Calculations on monoclinic ordered In₀.₆Al₀.₄Sb (space group Cm, no. 8) with PBE0 yield a computed largest Eg near the Fermi energy of 1.544 eV and a computed energy of the lowest unoccupied state relative to the highest occupied state of 1.544 eV.